First-principles data

| Compound | Symmetry | Case | Functional | Cleaving energy [J/m^2] |
|---|---|---|---|---|
| CrSiTe<sub>3</sub> | R-3 | two-dimensional crystal, layer count 1 | r2SCAN+D3(BJ) | 0.32 |